formula  case  method  remark  calculated Ē(Sb p, gap) − EV [eV]  calculated Sb p in-gap band minimum above the valence-band edge [eV]  calculated upper bound of the Sb p-derived gap state, referenced to the valence band edge [eV]  occupancy of the Sb p level in the band gap [%]  share on Sb of the Sb p level in the gap [%]
GaN (space group P63mc) doped with 2.7×10²¹ cm⁻³ Sb (6.25% of the N sublattice)  regularly spaced neutral dopants, constrained to the pristine r2SCAN cell, no SO coupling  DFT-r2SCAN  not checked against measurements; the valence band edge is ill-defined  0.37  -0.61  0.85  100  37